First-principles data

| compound | space group | system | functional | computed bandgap [eV] |
|---|---|---|---|---|
| AlInN4Sc2 | I-4m2, no. 119 | (100) in-plane biaxial strain of +0.8% | GW (G₀W₀@PBEsol) | 2.68 |